formula; symmetry; system; theory; result
orthorhombic Cu2SnSiP4; Ama2, #40; -; DFT (PBEsol); V/N 19.0 Å³ per atom
monoclinic Na3Mn2BiO6; C2, #5; ε_biax = +1.5% in the (001) plane; DD-r2SCANH; calculated electronic band gap 2.57 eV
triclinic C14H10Cl4FeO2S7; P-1, #2; -; HSE06+D3(BJ); highest spin moment of any atom 4.006 μB
tetragonal Ag3AuIn8; I4/m, #87; -; DFT (PBEsol); formation enthalpy -0.09 eV/atom
Mg4ZnS5; R3m; +0.75% uniaxial strain along [11-20]; DFT (PBEsol); average electron effective mass 0.23 m_e
MnAu2Al; Pmmm; -; HSE06 hybrid DFT; calculated electronic band gap 0.00 eV
rhombohedral TaTiCo3Cu; R3m, #160; -; HISS+SOC; density of electronic states g(E) within roughly 0.2 eV on either side of the Fermi level 0.546 states/eV per atom
Ba2InTe4; P21/m; +3% biaxial strain in the (001) plane; DFT (PBEsol); "density of electronic states g(E) within roughly 0.4 eV on either side of the Fermi level 0.105 states/eV per atom; E_strain 9.800 meV/atom; average in-plane stress (σ_xx + σ_yy)/2 (tensile > 0) 1.428 GPa"
tetragonal Hf5CoZn4; P4/mmm, #123; -; DFT (PBEsol); V/N 16.8 Å³ per atom
Hf2C; P-3m1; on the lattice of Nb2C; r2SCAN meta-GGA; "mean distance to the closest neighbouring atom 2.200 Å; ⟨d_NN⟩ (Hf site, 3-fold coordination) 2.200 Å"
orthorhombic Ba2AuN; Cmcm, #63; -; MACE-MPA-0 (machine-learned potential); "G_H 11.36 GPa; Hill Young's modulus E_H 30.87 GPa; ΔE (vs. R-3m phase) -13.29 meV/atom; Voigt-Reuss-Hill Poisson ratio ν_VRH 0.359; longitudinal acoustic velocity (polycrystalline average) 2.708 km s⁻¹; transverse sound velocity v_t of the polycrystalline aggregate 1.270 km s⁻¹"
Ba2PdLi3Ga4; P-4m2; -; PET-OMat-S (machine-learned potential); formation enthalpy -0.33 eV/atom
monoclinic TiSeS4; P2/m, #10; -3.6% (100) biaxial strain, out-of-plane dimension fixed; rev-vdW-DF2; calculated minimum direct energy gap 0.506 eV
trigonal Zr2VS4Se2; P3m1, #156; -; rev-vdW-DF2; "density of electronic states g(E) within roughly 0.2 eV on either side of the Fermi level 0.355 states/eV per atom; spin polarisation near the Fermi level -14.11 %; highest spin moment of any atom 0.974 μB"
CaAlBr6; Fm-3m; -; PET-MAD-S 1.6 (machine-learned potential); bulk elastic modulus 24 GPa
cubic BaPt4Ag; F-43m, #216; -; DFT (PBEsol); lowest zone-centre optic mode frequency (negative when imaginary) 53.42 cm⁻¹
Ag12In3Au; Fmm2; -; HSE06 hybrid DFT; V/N 18.4 Å³ per atom
rhombohedral Cd3ZnS2Te2; R3m, #160; -; Stillinger-Weber (force field); bulk elastic modulus 54 GPa
tetragonal Sb2GaP2As; I4mm, #107; -; MACE-MPA-0 (machine-learned potential); lowest zone-centre optic mode frequency (negative when imaginary) -37.13 cm⁻¹
trigonal CsKTeSe; P3m1, #156; -1.2% uniaxial strain parallel to [11-20]; mTASK; average electron effective mass 0.50 m_e
CaSbTe3; R-3; -; DFT-LDA; calculated minimum direct energy gap 0.954 eV
monoclinic Cu2HgGeSe3Te; Cm, #8; +3.6% uniaxial strain parallel to [010]; PET-MAD-S 1.6 (machine-learned potential); "E_strain 5.373 meV/atom; longitudinal stress in uniaxial tension (+) or compression (−) 1.921 GPa"
tetragonal Nb4N3; -; -; optPBE-vdW; density of electronic states g(E) within roughly 0.2 eV on either side of the Fermi level 0.402 states/eV per atom
Ba3HfGeO7; I4mm; -; r2SCAN meta-GGA; calculated electronic band gap 2.99 eV